First-principles data

Within DFT (PBEsol), chromium substituting for vanadium in calcium metavanadate [C2/m, No. 12] (25% Cr-doped) is found to have a net spin moment of the cell of 1 μB and a largest spin moment on one atom of 0.738 μB.
Within MS-PBEl, a neutral missing sodium atom in NaLuRuH₆ [F-43m, No. 216] (36-site supercell) is found to have a net spin moment of the cell of 1 μB and a largest spin moment on one atom of 0.222 μB.
Nitrogen substituting for oxygen in calcium titanate [R-3, No. 148] (site fraction 1/24) was studied in r²SCAN+D3(BJ)-ATM, where its net spin moment of the cell equals 1 μB and its largest spin moment on one atom equals 0.667 μB.
Within DFT (r2SCAN), arsenic substituting for selenium (site 2 of 6) in a sheet of ScBi₂SbSe₆ (site fraction 1/24) (remark: doubtful) is found to have a net spin moment of the cell of 0.499 μB and a largest spin moment on one atom of 0.074 μB.
A neutral Cu interstitial in ScMnF5 [C2/c] (28-atom cell) was studied in r²SCAN+rVV10, where its net spin moment of the cell equals 19 μB and its largest spin moment on one atom equals 4.384 μB.
Copper substituting for cadmium (site 1 of 3) in MgCd₃Hg₃S₇ [P1, No. 1] (site fraction 1/6) was studied in r²SCAN-L (remark: doubtful: the moment doesn't fit the electron count, so bands are partly filled on this k-mesh), where its net spin moment of the cell equals 0.560 μB and its largest spin moment on one atom equals 0.202 μB.
A neutral H vacancy in KH [Fm-3m] (32-atom cell) was studied in DFT-LDA, where its net spin moment of the cell equals 1 μB and its largest spin moment on one atom equals 0.123 μB.
A neutral Ga vacancy (next to 2 As and 2 P) in In2Ga2P3As [Amm2] (32-atom cell) was studied in DFT (PBEsol) (remark: doubtful), where its net spin moment of the cell equals 0.224 μB and its largest spin moment on one atom equals 0.024 μB.
Within r²SCAN+rVV10, a neutral Mo-on-Se antisite (next to 2 Mo and 1 W) in a sheet of WMoVSe6 (27-atom cell) (remark: doubtful) is found to have a net spin moment of the cell of 1 μB and a largest spin moment on one atom of 1.093 μB.
Within rMS-RPBEl, the neutral silicon self-interstitial in Co₃Al₃Si [R-3m, No. 166] (28-site supercell) (remark: doubtful) is found to have a net spin moment of the cell of 5.663 μB.
A neutral Mg interstitial in MgNi2O5 [C2221] (32-atom cell) was studied in r²SCAN+rVV10 (remark: doubtful: the moment doesn't fit the electron count, so bands are partly filled on this k-mesh), where its net spin moment of the cell equals 0.667 μB and its largest spin moment on one atom equals 1.094 μB.
Within DFT (PBEsol), a neutral Y vacancy in YTaN2O [Pmc21] (40-atom cell) is found to have a net spin moment of the cell of 1 μB and a largest spin moment on one atom of 0.245 μB.
Within DFT-LDA, tin substituting for indium in lithium indium diphosphate [P2₁, No. 4] (site fraction 1/4) is found to have a net spin moment of the cell of 1 μB and a largest spin moment on one atom of 0.392 μB.
Within DFT (r2SCAN), Cd substituting for Sc in wolframite-type ScTaO4 [P2/c] (1 in 4) is found to have a net spin moment of the cell of 1 μB and a largest spin moment on one atom of 0.198 μB.
Within DFT-LDA, a substitutional rhodium dopant (site 3 of 3) in open-framework silicon (Si24) (site fraction 1/36) (remark: doubtful) is found to have a net spin moment of the cell of 0.010 μB and a largest spin moment on one atom of 0.002 μB.
Within r²SCAN+rVV10, a neutral missing fluorine atom (site 3 of 6) in NaCuZr₂F₁₁ [P-1, No. 2] (30-site supercell) is found to have a net spin moment of the cell of 1 μB and a largest spin moment on one atom of 0.510 μB.
Within r²SCAN+D4, S substituting for O (site 3 of 4) in Rb4CuSi2O7 [P-1] (1 in 14) is found to have a net spin moment of the cell of 2 μB and a largest spin moment on one atom of 0.618 μB.
Within DFT (r2SCAN), aluminum substituting for manganese (site 2 of 2) in MnBi₂S₄ [P-1, No. 2] (site fraction 1/4) (remark: not the ground state; doubtful: the moment doesn't fit the electron count, so bands are partly filled on this k-mesh) is found to have a net spin moment of the cell of 14.75 μB and a largest spin moment on one atom of 4.452 μB.
Within DFT (PBEsol), a neutral Ba vacancy (3-fold site) in Ba2OFAt [C2/m] (30-atom cell) (remark: doubtful: the moment doesn't fit the electron count, so bands are partly filled on this k-mesh) is found to have a net spin moment of the cell of 1.518 μB and a largest spin moment on one atom of 0.369 μB.
Within DFT (r2SCAN), iridium substituting for cadmium in wurtzite cadmium telluride [P6₃mc, No. 186] (site fraction 1/18) is found to have a net spin moment of the cell of 3 μB and a largest spin moment on one atom of 1.507 μB.
A neutral missing gallium atom (next to 3 P and 1 S) in In₂Ga₃P₃S₃ [Pm, No. 6] (33-site supercell) was studied in DFT (r2SCAN) (remark: doubtful), where its net spin moment of the cell equals 0.333 μB and its largest spin moment on one atom equals 0.148 μB.
Vanadium substituting for titanium in Ag₃TiF₇ [R3m, No. 160] (site fraction 1/4) was studied in DFT (r2SCAN), where its net spin moment of the cell equals 1 μB and its largest spin moment on one atom equals 0.941 μB.
Within r²SCAN+rVV10, neutral antisite vanadium on the tellurium sublattice (site 5 of 7) in Mo₃VSeTe₇ [P3m1, No. 156] (36-site supercell) (remark: doubtful) is found to have a net spin moment of the cell of 2.014 μB and a largest spin moment on one atom of 2.600 μB.
A neutral missing sulfur atom (site 1 of 8) in Ti₂SnPtS₈ [P3m1, No. 156] (36-site supercell) was studied in DFT (r2SCAN), where its net spin moment of the cell equals 2 μB and its largest spin moment on one atom equals 0.571 μB.